Compound  System  Functional  Remark  Result
3C-SiC (F-43m) with In on 3.7% of the C sites (1.8×10²¹ cm⁻³)  periodic array of neutral dopants, at the undoped r2SCAN lattice, no spin-orbit coupling  DFT-r2SCAN  not checked against measurements  calculated mean height above the valence band edge of the minority-spin impurity band in the forbidden gap 1.37 eV; calculated bottom of the dopant-induced minority-spin band in the bandgap, referenced to the top of the valence band 0.94 eV; calculated upper edge of the minority-spin impurity band in the gap, measured from the valence band maximum 2.39 eV; electron filling of the in-gap impurity band (minority spin) 95 %; In character of the minority-spin in-gap impurity band 34 %; fraction of the minority-spin in-gap impurity band localized on the nearest neighbors of In 29 %
Si (Fd-3m) with Mg on 3.12% of the Si sites (1.5×10²¹ cm⁻³)  periodic array of neutral dopants, at the undoped r2SCAN lattice, no spin-orbit coupling  LAK on r2SCAN geometries  not checked against measurements; its carriers are neither clearly free nor bound; the valence band edge is ill-defined  calculated mean height above the valence band edge of the minority-spin impurity band in the forbidden gap 0.21 eV; calculated bottom of the dopant-induced minority-spin band in the bandgap, referenced to the top of the valence band -0.04 eV; calculated upper edge of the minority-spin impurity band in the gap, measured from the valence band maximum 0.59 eV; electron filling of the in-gap impurity band (minority spin) 43 %; Mg character of the minority-spin in-gap impurity band 6 %; fraction of the minority-spin in-gap impurity band localized on the nearest neighbors of Mg 41 %
InP (F-43m) with Sn on 1.56% of the P sites (3.1×10²⁰ cm⁻³)  periodic array of neutral dopants, at the undoped r2SCAN+rVV10 lattice, no spin-orbit coupling  LAK on r2SCAN geometries  not checked against measurements; its carriers are neither clearly free nor bound; the valence band edge is ill-defined  calculated mean height above the valence band edge of the minority-spin impurity band in the forbidden gap 0.23 eV; calculated bottom of the dopant-induced minority-spin band in the bandgap, referenced to the top of the valence band 0.01 eV; calculated upper edge of the minority-spin impurity band in the gap, measured from the valence band maximum 0.40 eV; electron filling of the in-gap impurity band (minority spin) 67 %; Sn character of the minority-spin in-gap impurity band 27 %; fraction of the minority-spin in-gap impurity band localized on the nearest neighbors of Sn 22 %
ZnSe (F-43m) with Sb on 6.25% of the Se sites (1.4×10²¹ cm⁻³)  periodic array of neutral dopants, at the undoped r2SCAN lattice, no spin-orbit coupling  LAK on r2SCAN geometries  not checked against measurements; its carriers are neither clearly free nor bound; the valence band edge is ill-defined  calculated mean height above the valence band edge of the minority-spin impurity band in the forbidden gap 0.36 eV; calculated bottom of the dopant-induced minority-spin band in the bandgap, referenced to the top of the valence band 0.12 eV; calculated upper edge of the minority-spin impurity band in the gap, measured from the valence band maximum 0.65 eV; electron filling of the in-gap impurity band (minority spin) 70 %; Sb character of the minority-spin in-gap impurity band 40 %; fraction of the minority-spin in-gap impurity band localized on the nearest neighbors of Sb 20 %